Calculated properties

Ba2HfSe4 (space group P21/m), Lu replacing Hf (LuHf), on 1 of 4 sublattice sites by r²SCAN (remark: doubtful) => substitution energy 0.94 eV
K2Sc2As2O (space group I4/mmm), Sr replacing K (SrK), on 1 of 10 sublattice sites by HSE (remark: doubtful: it includes the strain energy of another functional's geometry) => substitution energy -0.92 eV
Zn2GeO4 (space group I41/amd), B substituting for Ge, 1 in 4 by r²SCAN => substitution energy 1.71 eV
Ba4Ta2O9 (space group P63/m), Mn replacing Ta (MnTa), on 1 of 4 sublattice sites by BEEF-vdW => substitution energy 5.78 eV
CaYRh4Ge4 (space group Cmmm), Co substituting for Rh, 1 in 12 by r²SCAN => substitution energy 1.17 eV
La2Ru3Ni (space group R-3m), Sr substituting for La, 1 in 8 by r²SCAN => substitution energy 1.31 eV
Sr2CdAsSb (space group Cmc21), Si replacing Sb (SiSb), on 1 of 6 sublattice sites by LAK (remark: doubtful: it includes the strain energy of another functional's geometry) => substitution energy 2.20 eV
kesterite-type copper zinc tin selenide, Cl replacing Se (ClSe), on 1 of 20 sublattice sites by LDA (remark: doubtful: it includes the strain energy of another functional's geometry) => substitution energy -0.08 eV
rock-salt SnSe (space group Fm-3m), Te substituting for Sn, 1 in 16 by PET-OMat-S (machine-learned potential) => substitution energy 1.44 eV
CaOF (space group C2/m), P replacing O (PO), on 1 of 8 sublattice sites by HSE => substitution energy 3.41 eV
Sc5Pd4Si6 (space group C2/m), Ti substituting for Sc (12-fold site), 1 in 10 by GGA-PBEsol => substitution energy 0.53 eV
SrPt4In (space group F-43m), Al substituting for In, 1 in 4 by PET-OMat-S (machine-learned potential) => substitution energy 0.07 eV
La3NbO7 (space group Cmcm), Bi substituting for Nb, 1 in 4 by MACE-MPA-0+D3(BJ) (machine-learned potential) => substitution energy 6.04 eV
SrCu (space group Pnma), Hf replacing Sr (HfSr) (7-fold site), on 1 of 16 sublattice sites by r²SCAN+D3(BJ) => substitution energy 1.35 eV
Mg3Ag4Al (space group R-3m), Zn replacing Al (ZnAl), on 1 of 4 sublattice sites by r²SCAN+rVV10 => substitution energy 0.17 eV
LaAg5 (space group P6/mmm), Mg replacing Ag (MgAg) (6-fold site), on 1 of 30 sublattice sites by SevenNet-l3i5 (machine-learned potential) => substitution energy -0.09 eV